Simulation summary

La4CoAg3 (space group P4/mmm) by r2SCAN → closest La–Co contact distance 3.13 Å, closest La–Ag contact distance 3.28 Å
ErPtGa (space group Pnma) by r2SCAN → absorption cross section per unit volume of a small sphere in water from 400 to 700 nm 21 μm²/μm³, absorption cross section per unit volume of a small sphere in water from 700 to 1350 nm 6.2 μm²/μm³